First-principles data

According to vdW-DF-cx, monoclinic titanium vanadium carbide (TiV2C2) (C2/m) has an electronic DOS in a window of about ±0.4 eV centered on the Fermi energy of 0.446 states/eV per atom.